LAK predicts that monoclinic Sr₂AlGeP [P2₁/m] has a computed smallest direct gap of 0.269 eV.

HSE06+D3(BJ) predicts that trigonal W₂MoS₅Te [P3m1] has a computed smallest direct gap of 1.159 eV and a hole mass (harmonic mean over directions) of 0.917 m_e.

DFT-r2SCAN gives tetragonal CsK₂SbO₄ [I-42m] (5 GPa) a computed smallest direct gap of 3.726 eV.

DFT-PBEsol predicts that Mg2LiInSe4 [Cm] has a computed smallest direct gap of 1.267 eV.

DFT-HSE06 gives tetragonal BeZn₃Se₄ (beryllium zinc selenide) [P-4m2] a computed smallest direct gap of 2.889 eV.

OFR2 predicts that rhombohedral In₂Ga₂Al₃Sb₇ (indium gallium aluminum antimonide) [R3m] (remark: doubtful: the gap is so narrow that the bands may be crossed or inverted) has a computed smallest direct gap of 0.051 eV.

GW (G0W0@HSE06) gives triclinic Cu₄Zn₂Si₂Se₅S₃ [P1] (sheared by +4.5% between the [001] and [100] axes) a computed smallest direct gap of 2.164 eV.

GLLB-SC predicts that Mg3ZnO4 [P-43m] (at 8 GPa) has a computed smallest direct gap of 5.907 eV.